Calculated properties

Within HSE06 ΔSCF on r2SCAN+rVV10 geometries, a C atom (in a molecule with no bond to the surface; bonded to H, 2 C and Ru; one of 8 alike) of intact adsorbed Ru(EtCp)2 on monoclinic HfO₂(-111) hydroxylated to 2.3 bridged and 2.3 terminal OH groups/nm² (surface coverage 0.76 nm⁻²) (remark: not checked against measurements) is found to have a core-level C 1s binding-energy shift (relative to C bonded to H, 2 C and Ru in gaseous Ru(EtCp)2, a mean over 8 such atoms) of -0.28 eV. the gas-phase oxidative-addition pathway from PtCl₂(CO)₂ + Cl₂ to PtCl₄(CO)₂ was studied in CCSD(T)//ωB97X-D3(BJ) (remark: the same calculation in ωB97M-V missed its lab check on transition metals' reaction enthalpies; the path may end in a higher isomer of the product), where its ΔH_rxn at 298 K equals -27.5 kJ mol⁻¹. Within hybrid DFT (HSE06), Gd-doped polar orthorhombic Hf₀.₂₅Zr₀.₇₅O₂ (Pca2₁) with Gd on 6.25% of cation sites and charge-compensating vacancies on 1.56% of O sites (no applied stress, random alloy modelled by one Zr₂₃Hf₇Gd₂O₆₃ SQS, single-domain, axis convention: 1 the longest axis, 3 parallel to P on the fluorite-referenced branch) (remark: not checked against measurements) is found to have a C11 of 337 GPa, a C22 of 386 GPa, a C33 of 384 GPa, a C23 of 126 GPa, a C13 of 102 GPa and a C12 of 132 GPa. An O atom (in C5H5FeO3; bonded to 2 O) of the adsorbed product of the step O-Fe(C5H5)* + O3 → O-Fe(C5H5O3)* (earlier: FeCp2 binds at O-H and loses Cp as CpH) on (101) surface of α-cristobalite SiO₂ with a single-silanol density of 4.9 nm⁻² (surface coverage 0.61 nm⁻²) was studied in r2SCAN ΔSCF on r2SCAN+rVV10 geometries (remark: not checked against measurements; the product may have lower forms; less sure, as electrons probably drifted into a level that the hole pulls down), where its core-level shift of O 1s with respect to the O bonded to 2 O in gaseous O₃ equals -7.08 eV and its core-hole screening contribution to the O 1s shift relative to O bonded to 2 O in the gas-phase O₃ molecule equals -2.22 eV. Within hybrid DFT (HSE06), N_O in a-HfO₂ between ruthenium electrodes with (0001) surfaces (distance to the outermost electrode plane 4.9 Å, interface 1, in am-HfO₂, coordination 3 Hf, sheet density 10.5×10¹³ cm⁻²) (remark: one site in one model; includes a wider rearrangement of the stack; run without spin; not checked against measurements) is found to have a formation energy with E_F at the electrode Fermi level, relative to N₂ and O₂ molecules of 3.67 eV. Within binary-encounter-Bethe (BEB) theory on Hartree-Fock orbitals with an ωB97M-V threshold, gaseous WHEt5 (name: pentaethylhydridotungsten) (remark: not checked against measurements) is found to have a peak electron-impact TICS of 33.9 Å² and an electron energy E_max at peak ionization cross section of 72 eV. As_C in B₄C [Cm, No. 8] (Wyckoff 2a site, 6-fold coordinated by B, mean neighbour distance 1.74 Å) was studied in DD-RSH-CAM (remark: a charge may not be stable; a further charge may be stable; this method missed its lab check), where its lowest stable charge state equals -3 e. Within DFT (r2SCAN), Y_Hf–La_Hf in HfZrO₄ [Pc, No. 7] (alloy with ordered site occupancies, energetically preferred defect structure taken separately for each charge) (remark: the pair may not be bound; not checked against measurements) is found to have a V_rel (q = -2, E_F = VBM) of 23.3 Å3, a ΔV_rel (q = -2, E_F = E_C) of 19.2 Å3, a strain derivative of the defect formation energy, dE_f/dε, for biaxial tension in the (001) plane, q = -2, E_F at the VBM of -381 meV/% and a dE_f/dε (uniaxial stress ∥ [100], tensile ε > 0, q = -2, E_F = E_VBM) of -64 meV/%. the gas-phase reaction Ru(C5Me5)2 → Ru(C5Me5) + C5Me5 was studied in PBE0-D3(BJ) (remark: not checked against measurements), where its reaction entropy at a temperature of 298 K and a pressure of 1 bar equals 242 J/(mol K). P_Si–N_O in hafnon (HfSiO₄) (ground-state configuration in each charge state) was studied in DFT (r2SCAN) (remark: not checked against measurements), where its V_rel (q = +1, E_F = VBM) equals 0.3 Å3 and its ΔV_rel (q = +1, E_F = E_C) equals 4.3 Å3. Within HSE06 ΔSCF on r2SCAN+rVV10 geometries, an F atom (in F5Ta; bonded to Ta; F-Ta 1.83 Å) of reacted TaF5 (turned into ClF5Ta (with Cl from the slab, on Si)) on Si(100)-(2×1), with one Cl on each dimer atom (coverage 0.85 per nm²) (remark: not checked against measurements; other products may be lower) is found to have a core-level F 1s binding-energy shift relative to F bonded to Ta in gaseous TaF₅, a mean over 5 such atoms of -1.21 eV. Co on Zn's site in ZnTe [F-43m] (net spin 3 μB at charge 0 and 2 μB at charge -1) was studied in DD-r2SCAN (remark: such values missed their lab check), where its photoluminescence linewidth at 0 K for recombination of a conduction-band electron with the defect in charge state 0 equals 0.11 eV and its emission bandwidth at 0 K for hole capture by a center of charge -1 equals 0.12 eV. interstitial Ag in amorphous Al₃O₃N (q = +2, midgap Fermi level, mean over the most stable site in each supercell) was studied in HSE06 on r2SCAN geometries (remark: not checked against measurements; a learned potential made the glass; charge or spin leaves the guest in some cells), where its solution energy relative to a free Ag atom equals 0.62 eV. 2H-MoS₂ (space group P63/mmc) with Sb replacing 2.08% of the S atoms (7.7×10²⁰ cm⁻³) (bulk layered host at its undoped r2SCAN+rVV10 lattice constants, regularly spaced neutral dopants, without spin-orbit effects) was studied in HSE06 on r2SCAN+rVV10 geometries (remark: not checked against measurements; its carriers are neither clearly free nor bound), where its E_C,K − E_CBM (undoped host) equals 0.001 eV and its change upon doping in the energy offset of the K conduction valley from the CBM equals 0.053 eV. Within r2SCAN on r2SCAN+rVV10 geometries, an isolated slab with 6 metal-atom layers built from bulk P21/c ZrO₂ in the (001) orientation (unterminated 2×1 slab cell, 54 Å², 1 La replacing Zr with 1 H at interstitial sites, dopants in the middle of the slab) (remark: not checked against measurements) is found to have an energy to dissolve hexagonal La₂O₃ along with H₂O in the host and precipitate monoclinic ZrO₂ of 0.293 eV per La and a size of the change in the vacuum-level discontinuity caused by doping of 0.17 eV. V_O–V_O in θ-Al₂O₃ (charge +1, spin 1/2, on the O site with 3 Al at a mean 1.83 Å and the O site with 3 Al at a mean 1.79 Å, about C1 symmetry, nucleus: O with 4 Al at 1.84 to 1.99 Å, 4.19 Å from the atom with the most spin) was studied in r2SCAN on HSE06 geometries (remark: this charge is never the stable one; in a test radical the isotropic part was over 25% off the all-electron value), where its isotropic hyperfine parameter a for ¹⁷O equals -31.5 MHz and its ¹⁷O dipolar hyperfine coupling T (A∥ = a_iso + 2T) equals -3.97 MHz. Within DFT (PBEsol), Al3Sc [Pm-3m] (L12 structure, under a constant hydrostatic tension of 2 GPa, in tension along [100], other stresses relaxed, stress and strain counted from the hydrostatic state) is found to have a σ_true at 1% tensile strain of 1.69 GPa, a σ_true at 2.5% tensile strain of 4.06 GPa, a σ_true at 5% tensile strain of 7.42 GPa, a σ_true at 7.5% tensile strain of 10.2 GPa and a σ_true at 10% tensile strain of 11.8 GPa. 2H-MoSe₂ (space group P63/mmc) with Te replacing 2.08% of the Se atoms (6.7×10²⁰ cm⁻³) (bulk layered host at its undoped r2SCAN+rVV10 lattice constants, regularly spaced neutral dopants, without spin-orbit effects) was studied in TASK on r2SCAN+rVV10 geometries (remark: not checked against measurements), where its valence-band shift ΔE_v relative to the undoped crystal, aligned at the host cores equals 0.003 eV, its spectral weight retained by the valence band edge equals 100 %, its Te contribution to the valence band maximum equals 0.6 %, its change in CBM energy due to doping, with the host atom cores as reference equals -0.017 eV, its retained spectral weight at the conduction band minimum (CBM) equals 96 % and its CBM weight on Te equals 1.1 %. Os on Si's site in beta-Si3N4 [P63/m] (charge +2, spin 1, about Cs symmetry, nucleus: Si with 4 N at 1.70 to 1.79 Å, 3.17 Å from the atom with the most spin) was studied in PBEsol on HSE06 geometries (remark: the ground state is unsure), where its atomic spin population (Voronoi partitioning) equals 0.006 electrons. Within DD-RSH-CAM, interstitial Ta in Mg3CdTe4 [P-43m] (an ordered alloy) (remark: a lower state may be missing; this method missed its lab check on levels) is found to have a zero-phonon energy for hole capture at a centre of charge +1 of 2.27 eV, a Franck-Condon shift d_FC for capture of a hole by a center of charge +1 of 0.42 eV, an average phonon energy for hole capture in charge state +1 of 19 meV, a lower bound on the electron–phonon coupling strength (Huang–Rhys S) for hole capture at defect charge +1 of 22.4, a classical barrier ΔE_b for non-radiative hole capture in the +1 charge state of 2.03 eV and an emission maximum assuming radiative hole capture by a center of charge +1 of 1.85 eV. Within transition-state theory on r2SCAN+rVV10, the reaction Cl* + H* → HCl(g) (recombinative desorption) at two bonded surface atoms (C-Cl and C-H) on diamond (110) face with all other surface sites capped by H atoms (lateral cell area of 1.07 nm²) (remark: this method missed its lab check on barriers; a higher saddle may lie on the way; the products lie above the transition state; the saddle may be that of another motion) is found to have a log₁₀ of the first-order rate constant for barrier crossing at 700 °C, in s⁻¹ of 5.3, a log₁₀ of the first-order rate constant for barrier crossing at 900 °C, in s⁻¹ of 7.3 and a log₁₀ of the first-order rate constant for barrier crossing at 1100 °C, in s⁻¹ of 8.7. Within ωB97M-V/C-PCM//B3LYP-D4, Si-Br scission by OH⁻ (aq., Si(SiH₃)₃-Br cluster for post-halogen-etch Si) (direct mechanism with no adduct intermediate, 6 additional explicit waters, etchant concentration 1 mol/L) (remark: this method missed its lab check; rough, as its top isn't a saddle) is found to have an effective activation Gibbs energy at 25 °C (maximum rise above the lowest preceding minimum, reactants included) of 32.4 kJ mol⁻¹ and a log10 of the pseudo-first-order Eyring rate constant per bond in s⁻¹ at 25 °C and 1 mol/L etchant of 7.1. Hᵢ in Ta [P4₂/mnm, No. 136] (lowest-energy site, H referenced to gas-phase H₂) was studied in r2SCAN+rVV10 on rescaled r2SCAN geometries, where its solution energy E_sol excluding zero-point energy equals -0.68 eV and its solution energy E_sol with r²SCAN ZPE equals -0.59 eV. Within PBEsol on HSE06 geometries, Nb_Ga in wurtzite GaN [P6₃mc, No. 186] (charge 0, spin 1, about C3v symmetry, nucleus: Ga with 4 N at 1.93 to 1.96 Å, 3.32 Å from the atom with the most spin, mean of 3 alike) is found to have a nuclear quadrupole coupling constant (NQCC) of gallium-69 of -3.85 MHz and an atomic spin population (Voronoi partitioning) of 0.016 electrons.